First-principles data

Calculations on ScIn2YN4 [P3m1] (+3% biaxial strain in (11-20), no Poisson relaxation) with r2SCAN yield an average in-plane stress (tensile positive) of 7.412 GPa. Calculations on Au2Cu2In3Sn [Pmm2] (-1% biaxial strain in the (010) plane) with r2SCAN yield an average in-plane stress (tensile positive) of -0.665 GPa. Calculations on cubic perovskite SrNbO3 [Pm-3m] (+2.4% biaxial strain in (001), no Poisson relaxation) with PBE yield an average in-plane stress (tensile positive) of 8.700 GPa. Calculations on Ge3Si3N8 [P-6] (+3% biaxial strain in the (0001) plane, other dimensions held) with PBEsol yield an average in-plane stress (tensile positive) of 13.83 GPa. With MACE-MPA-0 (machine-learned potential), we obtain for HfWO4 [Pc] ((100) biaxial strain, ε = -1.5%) an average in-plane stress (tensile positive) of -4.748 GPa. With r2SCAN, we obtain for CsSnCl2Br perovskite [P4/mmm] (+3% biaxial strain in (001), no Poisson relaxation) an average in-plane stress (tensile positive) of 1.656 GPa. Calculations on InSnO3Br [Pmmm] (+2.4% biaxial strain in (001), no Poisson relaxation) with PBEsol yield an average in-plane stress (tensile positive) of 6.364 GPa. Calculations on beta-Sn3N4 ((0001) biaxial strain, ε = -3%) with r2SCAN yield an average in-plane stress (tensile positive) of -6.980 GPa. With rev-vdW-DF2, we obtain for Mo4STe7 [P3m1] (+2.4% biaxial strain in the (0001) plane, other dimensions held) an average in-plane stress (tensile positive) of 3.639 GPa. Calculations on InTe [R3m] (+2.4% biaxial strain in (0001), no Poisson relaxation) with PBE+D3(BJ) yield an average in-plane stress (tensile positive) of 1.512 GPa. With LDA, we obtain for Ga3Al3N2P4 [Cm] ((010) biaxial strain, ε = +1.6%) an average in-plane stress (tensile positive) of 3.539 GPa. With PBEsol, we obtain for AuSn2Sb2 [Aea2] ((001) biaxial strain, ε = -2%) an average in-plane stress (tensile positive) of -1.414 GPa.